Computed values

BEEF-vdW gives CsAlSe3 in Cc (remark: without LO-TO splitting) a highest zone-center phonon frequency of 385 cm-1.